{"formula": "triclinic Fe8HfSe15", "sg": "P1, No. 1", "xc": "r²SCAN", "largest atomic moment [μB]": 3.45, "magnetisation [T]": 0.00, "lead of parallel spins over the best other order [meV per magnetic atom]": -193}